DFT results

compound  space group  system  functional  remark  result  measured
C14 Laves phase Ru2Sm(10-11) surface  -  outermost layer a half layer of Ru, subsurface SmRu  r²SCAN  -  surface energy γ 1.87 J/m²  -
Ti8C5(0001) surface  R-3m, #166  outermost layer a half layer of C, subsurface 4 Ti  r²SCAN  -  surface energy γ 2.57 J/m²  -
ZnGaInO4  P2/m, #10  Sn-H pair (Sn_In–H_i), an ordered alloy  r²SCAN  at or just beyond a band edge in HSE06  ε(+2/0) − E_v 2.30 eV  -
Zn3Ca2Si(001) surface  Fmmm, #69  outermost layer a half layer of Ca, subsurface 2 Zn  r²SCAN  -  mean tensile surface stress (τ_11 + τ_22)/2 1.7 N/m  -
SnTl4S3  P4/ncc, #130  -  r²SCAN+rVV10  -  distance to the convex hull 28 meV atom⁻¹; atomisation energy per atom 3.18 eV atom⁻¹; density 7.89 g/cm^3; ΔH_f (incl. SOC) -0.358 eV atom⁻¹  density = 7.84 g/cm³ (tetragonal)
Al8Cr4Ce(110) surface  I4/mmm, #139  outermost layer 2 Al, subsurface 2 Al and CeCr2  r²SCAN  -  electron work function 4.50 eV  -
Al2Ba3F12  Pnnm, #58  S substituting for F, site 4g at 0.04 0.86 0  HSE  further charges may be stable  ε(+3/+1) − E_v 2.09 eV; E_c − ε(+3/+1) 7.12 eV; ε(+1/0) − E_v 3.93 eV; E_c − ε(+1/0) 5.28 eV; ε(0/−1) − E_v 4.89 eV; E_c − ε(0/−1) 4.33 eV  -
Li2ZnSiO4  Pmn21  (010) surface, ending in Li2O2 over ZnSiO, from the bulk band edges  HSE  -  electron affinity 1.36 eV  -
Mo2TaTe6  C2/m, #12  -  r²SCAN+rVV10  -  area-normalized exfoliation energy 20.4 meV Å⁻²; per-atom exfoliation energy 75 meV atom⁻¹; single-layer work function Φ 4.55 eV; geometric thickness of one layer (without vdW radii) 4.04 Å; repeat distance per layer in the bulk 7.23 Å  -
TeSe2(0001) surface  R-3m, #166  outermost layer Se, subsurface Te, from the bulk band edges  HSE  -  electron affinity 5.28 eV  -
AcNO5H2  P21, #4  -  r²SCAN+rVV10  -  average volume per atom 11.2 Å³/atom  -
HfCu2Te2Se  C2/m, #12  N substituting for Te, site 4i at 0.42 0 0.63  DD-RSH-CAM  -  ε(0/−1) − E_v 0.02 eV; E_c − ε(0/−1) 0.97 eV  -